r2SCAN+rVV10 run on Hg3Sb2O6 (space group P-31m) finished: enthalpy of formation = -1.05 eV atom⁻¹
DD-r2SCANH with spin-orbit coupling run on Na2ZnSnO4 (space group P2/m) finished: bandgap difference (lowest direct − fundamental, DD-r2SCANH) = 0.02 eV
r²SCAN run on Ba(OH)F (space group Pmn21) finished: maximum electromechanical coupling coefficient k_t² = 0.9 %, e33,max = 0.18 C/m², maximum e31,f = 0.76 C/m², hydrostatic charge constant (dh) = 1.1 pC/N
r²SCAN run on Mn2Pd4InSn (space group R-3m) finished: calculated band gap = 0.00 eV
r2SCAN+rVV10 run on H5O2F (space group C2) finished: enthalpy of formation = -1.24 eV atom⁻¹
HSE06 run on SbS2 (space group C2/m) finished: calculated lowest direct bandgap = 2.46 eV
TASK run on W(PO4)N (space group P4mm) finished: TASK-calculated energy separation between the lowest direct gap and the fundamental gap = 0.00 eV
r2SCAN+rVV10 run on α-GeTe finished: largest principal effective mass of holes = 0.21 m0, energy separation to the next band at the valence band maximum = 1.61 eV, smallest vertical gap to the next band up among states near the conduction band edge = 0.23 eV, smallest separation ΔE_min to the next band for near-edge hole states = 1.48 eV, average effective mass of the heavier carrier = 0.17 m0; vs expt.: hole mass = 0.3 m_e (2e+20 carriers per cm³, density-of-states)
r2SCAN+rVV10 run on Tl2PoO3 (space group Pnma) finished: volume per atom = 20.1 Å^3/atom
r²SCAN run on AuSb2 (space group Pa-3) finished: theoretical density = 9.58 g/cc, decomposition energy (negative if stable) = -48 meV/atom, energy of cohesion = 2.90 eV atom⁻¹, DOS at the Fermi level = 0.42 per eV per atom; vs expt.: density = 9.98 g/cm³ (aurostibite, synthetic)
HSE06 run on Li2TaNbO6 (space group R3) finished: calculated lowest direct bandgap = 5.72 eV
r²SCAN run on RhPS (space group P213) finished: high-frequency dielectric constant = 15.66, lowest zone-center optical phonon frequency = 168 cm^-1, maximum phonon frequency ω_max at Γ (with NAC) = 473 cm^-1, Pekar factor 1/ε∞ − 1/ε_0 = 0.0093